First-principles data

Calculations on AlBNP in Pmm2, No. 25 with GGA-PBEsol yield an atomic volume of 11.1 Å^3/atom.
With rVV10, we obtain for ordered Sn0.75Ge0.25Se in Pm, No. 6 (-0.75% uniaxial deformation along [010]) a lowest ω_opt(Γ) (< 0 if imaginary) of 25.39 cm⁻¹.
Calculations on BaRh2Sn in R-3m (+0.75% uniaxial strain along [0001]) with DFT-LDA yield a mean density of states in a window of roughly ±0.2 eV centred on EF of 0.728 states/eV per atom and a Fermi-surface average of vF of 4.191 10⁵ m/s.
Calculations on Sr2ThS4 in Cmmm with SevenNet-l3i5 (machine-learned potential) yield a lowest ω_opt(Γ) (< 0 if imaginary) of 47.09 cm⁻¹.
Calculations on Cs2CaMgAs2 in P-4m2 with HSE06 hybrid DFT (remark: doubtful) yield a hole effective mass (harmonic mean over directions) of 1.766 m_e.
Calculations on ScAuPtZn in F-43m, No. 216 with GGA-PBEsol yield a formation energy per atom of -0.76 eV atom⁻¹.
Calculations on Pt5Pd in Cmmm (+3% shear strain between [001] and [100]) with r2SCAN meta-GGA yield a mean nearest-neighbor separation of 2.739 angstrom, a distance from platinum to the closest atom in its first coordination shell of 2.739 angstrom and a distance from Pt to its farthest first-shell neighbor of 2.822 angstrom.
With GGA-PBEsol, we obtain for TaNbCN in P-6m2 (remark: without LO-TO splitting) a top zone-centre optical mode of 693 cm⁻¹.
With r2SCAN meta-GGA, we obtain for Y4Hf3ZrBi4 in C2/m (remark: without LO-TO splitting) a top zone-centre optical mode of 197 cm⁻¹.
Calculations on Ru4Ni2AlGa5 in I4mm with GGA-PBEsol yield a calculated bandgap energy of 0.00 eV.
With DFT-LDA, we obtain for ordered Mg0.5Zn0.5Se in R-3m, No. 166 a lowest ω_opt(Γ) (< 0 if imaginary) of 58.38 cm⁻¹.
With GGA-PBEsol, we obtain for BeCu2Br2Cl2 in Fmm2, No. 42 a bulk modulus B0 of 32 GPa.